DFT results

Task: estimate the isotropic Eliashberg theory in r2SCAN result for Ti₂NbO [#4] (spin-orbit: if heavy).
Answer: superconducting transition temperature from isotropic Eliashberg theory 0.6 K

Q: What does r2SCAN+U give for Gd₂CrTaO₇ [#74]?
A: The density ρ is 8.07 g/cm³ and the ΔE vs. competing phases is 46 meV/atom.

Task: estimate the r2SCAN+D4 result for AlSi2S [P-3m1].
Answer: formation energy from the elements -0.5 eV/atom

Task: estimate the DFT-r2SCAN result for Ge₃Te₄ [#166].
Answer: degree of current spin polarization (negative when minority-spin dominated) 0.00 %, minimum plasma frequency over all directions 3.96 eV, intraband plasma frequency maximised over crystal directions 4.41 eV, ρ × λ 16.6 10⁻¹⁶ Ω m², ρλ along the best axis 16.5 10⁻¹⁶ Ω m² and resistivity–mean free path product along the least favorable axis 16.9 10⁻¹⁶ Ω m²

Q: What does r2SCAN+rVV10 give for Ag2MgSnS4 [I-4]?
A: The magnetic moment is 0.0 μB per atom.

Task: estimate the DFT-r2SCAN result for Lu₂Ge₂O₇ [#12].
Answer: formation energy from the elements -2.8 eV/atom

Q: What does r2SCAN, intrinsic part, bands filled at 300 K give for Pa₂PbC [#129]?
A: The r2SCAN spin Hall conductivity with spin polarization parallel to the spin current is 173 ħ/e S/cm and the spin Hall conductivity (r2SCAN) is 338 ħ/e S/cm.

Q: What does r2SCAN+U give for Pb4Fe2Cr3Sb3O16 [Cm]?
A: The volume is 15 Å3/atom.

Task: estimate the linear response in r2SCAN result for Mg₂NiAl₃ [#194].
Answer: EPC constant λ calculated with r2SCAN 0.29

Q: What does full matrix elements in PBEsol, on HSE06's bands give for Rb₄Au₃Br [#123]?
A: The mobility of holes computed using the full matrix elements is 74 cm² V⁻¹ s⁻¹.

Q: What does r2SCAN, with faces that a learned potential relaxed and DFT didn't give for Ca3LaGe4 [Pmm2]?
A: The nanoparticle formation energy ΔEf at a size of 5 nm, using slab models relaxed only with a machine-learned interatomic potential is -0.632 eV/atom.

Q: What does DFT-r2SCAN give for Ni₃Ga₂Al [#187]?
A: The volume is 14 Å3/atom.